Calculated properties

Task: estimate the DD-r2SCAN result for H in an interstitial position next to an Y-on-Zr substitution in HZO [#7] (net spin moment: 0 μB for charge 0, 1 μB for charge -1) (remark: one charge is never the lowest (negative U); the host also self-traps holes; such values missed their lab check).
Answer: emission width at 0 K (hole capture at charge -1) 0.65 eV